Simulation summary

Fe2PdSi2 (I4/mmm, No. 139), non-spin-polarized; r2SCAN meta-GGA; ΔH_f 0.17 eV per atom
Mg2MnVO4 (P2/m, No. 10); r2SCAN meta-GGA; ΔH_f -2.50 eV per atom